{"compound": "HfSn2", "space_group": "P6_222", "system": "(11-21) surface", "method": "r2SCAN", "surface energy [J m-2]": 1.1}
{"compound": "HoB", "space_group": "Cmcm", "system": "(010) surface", "method": "r²SCAN+rVV10", "surface energy [J m-2]": 1.0}
{"compound": "antifluorite Mg2Sn", "system": "(2 1 1) surface", "method": "r2SCAN", "surface energy [J m-2]": 0.8}
{"compound": "In3SbSe6", "space_group": "P-1", "system": "(010) surface", "method": "r²SCAN+rVV10", "surface energy [J m-2]": 0.3}
{"compound": "Li2CdSnS4", "space_group": "Pmn21", "system": "(010) surface", "method": "r²SCAN+rVV10", "surface energy [J m-2]": 0.3}
{"compound": "TiGeO4", "space_group": "Cmmm", "system": "(1 1 0) surface", "method": "r²SCAN+rVV10", "surface energy [J m-2]": 1.3}
{"compound": "Zr8O3N", "space_group": "P2/m", "system": "(111) surface", "method": "r2SCAN", "surface energy [J m-2]": 2.0}
{"compound": "Th3Cd2C", "space_group": "Cmmm", "system": "(0 1 0) surface", "method": "r2SCAN", "surface energy [J m-2]": 0.9}
{"compound": "Ga2PbTe", "space_group": "I-42d", "system": "(1 1 6) surface", "method": "r²SCAN+rVV10", "surface energy [J m-2]": 0.5}
{"compound": "BaGe2P2", "space_group": "P4_2mc", "system": "(1 1 0) surface", "method": "r²SCAN+rVV10", "remark": "may be polar", "surface energy [J m-2]": 0.9}
{"compound": "Mg2GaSbN4", "space_group": "Pc", "system": "(2 1 0) surface", "method": "r²SCAN+rVV10", "remark": "may be polar", "surface energy [J m-2]": 2.0}
{"compound": "Sc3As2", "space_group": "Pnma", "system": "(1 0 0) surface", "method": "r2SCAN", "surface energy [J m-2]": 1.1}
{"compound": "Ta6Mo5Co", "space_group": "Immm", "system": "(0 0 1) surface", "method": "r2SCAN", "surface energy [J m-2]": 2.8}
{"compound": "Cu6ZnFe2Si3S12", "space_group": "I-4", "system": "(1 0 3) surface", "method": "r2SCAN", "remark": "may be polar", "surface energy [J m-2]": 0.6}
{"compound": "AlTi2V2N3", "space_group": "P6_3/mmc", "system": "(10-13) surface", "method": "r2SCAN", "surface energy [J m-2]": 2.2}
{"compound": "Mg2Cd3Se5", "space_group": "Cmc2_1", "system": "(5 1 0) surface", "method": "r2SCAN", "surface energy [J m-2]": 0.4}
{"compound": "Sr2Au3As", "space_group": "Fmmm", "system": "(131) surface", "method": "r2SCAN", "surface energy [J m-2]": 0.8}
{"compound": "Ti3AlO", "space_group": "Cmcm", "system": "(0 0 1) surface", "method": "r2SCAN", "surface energy [J m-2]": 1.9}
{"compound": "YZr5O12", "space_group": "P1", "system": "(101) surface", "method": "r2SCAN", "remark": "may be polar", "surface energy [J m-2]": 1.1}
{"compound": "Ca2Pt7InP3", "space_group": "I-4m2", "system": "(1 1 4) surface", "method": "r2SCAN", "surface energy [J m-2]": 1.2}
{"compound": "ZrTiCo", "space_group": "Pnma", "system": "(0 1 2) surface, NM calculation", "method": "r2SCAN", "surface energy [J m-2]": 2.1}
{"compound": "Zn2Sn2Sb3P", "space_group": "C2", "system": "(1 1 1) surface", "method": "r²SCAN+rVV10", "surface energy [J m-2]": 0.7}
{"compound": "Ti4GeSi7", "space_group": "I212121", "system": "(312) surface", "method": "r2SCAN", "surface energy [J m-2]": 1.8}
{"compound": "Hg2CdTe2S", "space_group": "Cmc2_1", "system": "(1 0 0) surface", "method": "r²SCAN+rVV10", "surface energy [J m-2]": 0.2}